Calculated properties

When an O atom (bonded to 1 In and 2 Ga; 2.50 Å from the defect) at interstitial H (charge +1; as a hydroxyl; nearest metals Zn at 2.2 Å, In at 2.5 Å, In at 2.6 Å, Ga at 2.6 Å and In at 2.7 Å) in InGaZnO₄ (amorphous) is calculated with LAK on r²SCAN geometries (remark: such values missed their lab check; a learned potential made the glass), the quadrupole coupling C_Q of ¹⁷O is 4.63 MHz.